[r2SCAN+rVV10] otherwise H-terminated Si(001)-2×1, band of the antisymmetric Si-Cl stretch of Cl bonded to Si (one mode per cell) at the reacting site after the step SiCl2(g) → SiCl2* (at the two atoms of one dimer (bare Ge and bare Ge)), computational cell 2.4 nm² in area (remark: the product may have lower forms): wave number (harmonic) = 570 1/cm